Simulation summary

compound & space group & case & functional & remark & result \\
\hline
monoclinic HfO$_{2}$ & - & complex formed by interstitial H and a N-on-O substitution, on the O site with 3 Hf neighbours at a mean 2.08 Å, net spin 1 μB at charge +1 and 0 μB at charge 0 & r2SCAN & one charge is never the lowest (negative U); such values missed their lab check & effective phonon energy ħΩ in charge state +1, along the +1/0 configuration coordinate 29 meV; relaxation energy in charge state 0, from the equilibrium geometry of charge state +1 1.23 eV; Huang-Rhys parameter for charge state 0, from the relaxed geometry of charge state +1 30; effective phonon energy ħΩ in charge state 0, along the +1/0 configuration coordinate 35 meV; PL band width W(0 K) for electron capture by the +1 state 0.56 eV \\
InGaZnO$_{4}$ & P2/m, #10 & Mn-on-Ga substitution, with its cations ordered, net spin 2 μB at charge +2 and 3 μB at charge +1 & r2SCAN & one charge would lose its carrier to a band; such values missed their lab check & effective phonon energy ħΩ in charge state +2, along the +2/+1 configuration coordinate 31 meV; relaxation energy in charge state +1, from the equilibrium geometry of charge state +2 1.03 eV; Huang-Rhys parameter for charge state +1, from the relaxed geometry of charge state +2 27; effective phonon energy ħΩ in charge state +1, along the +2/+1 configuration coordinate 33 meV; PL band width W(0 K) for electron capture by the +2 state 0.51 eV \\